First-principles data

Crystal & Space group & Theory & Shear modulus [GPa] & Young's modulus [GPa] \\
\hline
rhombohedral Hf$_2$LuCsO$_6$ & R$\bar{3}$ & DFT (r2SCAN) & 29 & 73 \\
triclinic Y$_2$Te$_5$O$_{13}$ & P$\bar{1}$ & r2SCAN+rVV10 & 32 & 79 \\